Computed values

orthorhombic AsPO5(010) surface in P2_12_12_1 by DFT-r2SCAN -> surface formation energy 0.76 J/m²
tetragonal In2BiSb in I-42d by r2SCAN+rVV10 -> particle elongation (Gibbs–Wulff construction) 1.01, flatness of the equilibrium crystal shape 1, surface energy weighted by Wulff facet area fractions 0.50 J/m², energy of formation of a 5 nm nanocrystal 0.026 eV atom⁻¹, sphericity of the Wulff shape 0.94